Simulation summary

formula; symmetry; system; method; remark; result
a-InGaZnO4 (6.9 OH/nm²); -; "C atom (in a molecule with no bond to the surface; bonded to H, N and 2 C; one of 2 alike) of intact adsorbed SiH3(NiPr2), θ = 0.86 nm⁻²"; PBEsol ΔSCF on r2SCAN+rVV10 geometries; "its lab check passed, but had no case like this; one small patch, and a learned potential made the glass; the surface is metastable, as it has a lower form"; core-level C 1s binding energy (from the vacuum level of the adsorbate-free surface, calibrated to one measured line) 290.61 eV
transfer of one chlorine atom from Al(CH3)2Cl* to the surface, leaving Al(CH3)2*, on I-modified Al3Sc(111) (Al/Sc-terminated, 5.2 preadsorbed I/nm²); -; periodic surface cell of 1.16 square nanometres; rev-vdW-DF2; "this method missed its lab check on clean surfaces' barriers; the saddle has no imaginary mode on a rigid slab; any barrier to entering the layer is left out"; energy of the transition state relative to the gas-phase reactant -0.47 eV
hafnium oxide HfO2; Pca2_1; C at the O position (CO), O site with 4 Hf ligands, mean bond length 2.18 Å, net spin moment 0 μB when the charge is +2 and 1 μB when it is +1, metastable geometry at charge +1; HISS; "it has rearranged away from the named sites; such barriers missed their lab check, and real ones can be far lower"; Marcus capture barrier (electron capture at charge +2) 0.05 eV
the reaction HCOOH* → COOH* + H* on Mo(110) precovered with 1.8 CH2CHCHCH2 per nm²; -; 1.12 nm² cell; optB88-vdW//rev-vdW-DF2; "the same calculation in rev-vdW-DF2 missed its lab check on clean surfaces' barriers; the layer has a lower arrangement that the search missed; the barrier may be too high, as the path starts above the reactants' lowest state; any barrier to entering the layer is left out"; energy of the transition state relative to the gas-phase reactant -1.26 eV
p(2×2) buckled-dimer model of the bare Si0.5Ge0.5(100) surface; -; one impact of a neutral 50 eV Ar atom, normally incident, aimed 0.68 Å from Ge at depth 4.4 Å and 1.25 Å from Si at depth 5.8 Å, substrate temperature 0 K, depths relative to the highest substrate atom, negative above it; r2SCAN molecular dynamics; one trajectory, not a mean; "distance from the projectile to its nearest atom (at 26.4 fs) 2.32 Å; distance from the projectile to its nearest atom (at 31 fs) 2.04 Å; distance from the projectile to its nearest atom (at 38.5 fs) 1.36 Å; distance from the projectile to its nearest atom (at 75.8 fs) 2.05 Å; distance from the projectile to its nearest atom (at 206.8 fs) 2.79 Å; distance from the projectile to its nearest atom (at 332.8 fs) 2.88 Å"
In-Ga-O in the amorphous phase (In:Ga at. ratio 1:2); -; "O atom (neighbours Ga at 1.86 Å (which has 4 O), Ga at 1.87 Å (5 O), Ga at 1.91 Å (4 O); 3.06 Å from the defect) at an O vacancy (charge +2; the missing O was bonded to 2 Ga; nearest metals Ga at 1.9 Å, Ga at 2.7 Å, Ga at 2.8 Å, In at 2.8 Å and Ga at 3.1 Å), convolved with a 1 eV broadening function, energies calibrated on the observed peak of ZnO"; r2SCAN with half a core hole; "not checked against measurements; a learned potential made the glass"; "peak cross-section of the O K-edge absorption (1st of 3 peaks) 1.13 Mb; peak cross-section of the O K-edge absorption (2nd of 3 peaks) 1.14 Mb; peak cross-section of the O K-edge absorption (3rd of 3 peaks) 0.88 Mb"
thermal atomic layer deposition of iridium on Ir(100) from IrCp(cod) followed by O2 and then H2; -; doses: 10 Pa for 2 s then 100 Pa for 10 s then 100 Pa for 10 s, with 5 s purges, cod: 1,5-cyclooctadiene; a mean-field microkinetic model on r2SCAN+rVV10//rev-vdW-DF2 (worse than guessing on published processes); "this model missed its lab check; the model has no sink for the precursor's carbon, so any that stays limits growth; no growth of Ir; that may be false, as this functional puts deposition too far uphill"; net Ir growth per cycle (200 °C) 0.00 atoms/nm²
reaction Rh(acac)(cod)* → Rh(cyclo[CCH2CH2CHCHCH2CH2CH])(acac)* + H* on Rh(211); -; acac: acetylacetonate, cod: 1,5-cyclooctadiene; RPBE//rev-vdW-DF2; "this method puts whole depositions too far uphill; an adsorbate's ring lies on the surface, and has nearly left its metal"; reaction energy (each species adsorbed separately) -0.30 eV
NiAl(110) with 4.3 Br per square nanometre adsorbed on its terrace; -; etch step *NiBr + *Br → NiBr2(g) (the Ni is an adatom, and takes Br from the terrace), in-plane supercell area: 0.92 nm2; rev-vdW-DF2//r2SCAN+rVV10; "not checked against measurements; the open-shell product is less sure"; "reaction energy (to the separated products) 3.11 eV; desorption energy of the gaseous product (from its lowest adsorbed form found) 3.27 eV"
cation-codoped polar orthorhombic ZrO2 containing Ge (3.12% of cation sites) and Ce (3.12% of cation sites); -; unstressed, disorder represented by a single Zr30GeCeO64 quasirandom cell; r2SCAN+rVV10; -; "mean static permittivity (at fixed strain) 25.9; static permittivity along the long axis a (at fixed strain) 21.4; static permittivity along b (at fixed strain) 27.6; static permittivity along the polar axis c (at fixed strain) 28.7"
otherwise H-terminated Si(110); -; band of the bend of SiH bonded to Ge and two Si (2 modes per cell) at the reacting site before the step SiH2Cl* → SiH* + HCl(g) (at two bonded surface atoms (Ge-SiH2Cl and Ge-H)), slab model with a cell area of 1.3 nm²; rev-vdW-DF2; not checked against measurements; infrared intensity (per cell, field normal to the surface) 1.3 km/mol
Sb at the coincidence interface of Cu(111) with bcc Ta(110); -; one solute atom per 0.78 nm², matched at 14:10 surface cells, rotated by 10.2°, Ta strained by 3.1% and -2.7%; PBEsol; "the same calculation in r2SCAN missed its lab check; an idealized interface, with no sites tried inside the Ta; the conductor would break within itself first"; Rice-Wang change in the work of separation per solute atom (negative if embrittling) (solute on the Cu fracture surface) -1.20 eV
Ti/β-Mo2N(001) (single adatom, clean surface); -; -; rev-vdW-DF2; the same calculation in r2SCAN+rVV10 missed its lab check on metal adatoms; adsorption energy from the free atom (negative if bound) -4.744 eV
2H-WSe2:C (P63/mmc, [C] = 6.7×10²⁰ cm⁻³, 2.08% of Se sites); -; neutral dopants periodically arranged in the layered bulk, cell fixed to the undoped r2SCAN+rVV10 one, spin-orbit interaction omitted; LAK on r2SCAN+rVV10 geometries; "not checked against measurements; one dopant per cell can't show mixed charge states"; number of free carriers per dopant in the host's bands 0.00
reaction ZrHCpCl2* → ZrCpCl2* + H* on Al-terminated D023-ZrAl3(110); -; -; harmonic transition-state theory on RPBE//rev-vdW-DF2; -; "log10 of the forward rate constant in s⁻¹ (200 °C) 9.0; log10 of the forward rate constant in s⁻¹ (300 °C) 9.8; log10 of the forward rate constant in s⁻¹ (400 °C) 10.3; log10 of the backward rate constant in s⁻¹ (300 °C, per site at unit coverages) 10.2"
aqueous cleavage of the Si-C bond of Si(OH)2F-CH2SiH3 (a cluster model of SiC or SiCO) by water (helped by NH3); -; microsolvated by 3 extra waters, 1 mol/L etchant, associative route; ωB97M-V/SMD//B3LYP-D4; "this method missed its lab check; the change with temperature is unreliable"; "Gibbs energy barrier at 80 °C (largest rise from the reactants or any minimum reached first) 138.9 kJ/mol; log10 of the Eyring rate per bond in s⁻¹ (80 °C, 1 mol/L of etchant) -7.7"